DFT results

We ran PW91 on V4NbC5 (space group I4/mmm) (on the lattice of Ta4NbC5) and found that its mean density of states in a window of roughly ±0.2 eV centred on EF is 0.746 states/eV per atom.